| Crystal | System | Functional | Remark | Isotropic 91Zr hyperfine splitting constant of the atom bearing the most spin density, in the 0 charge state [MHz] |
|---|---|---|---|---|
| an O vacancy with added F near the interface of amorphous Hf0.5Zr0.5O2 on amorphous SiO2 | 0.3 Å into the amorphous Hf0.5Zr0.5O2 from interface 1 | HSE06 | one site in one model; this method missed its lab check | 102.5 |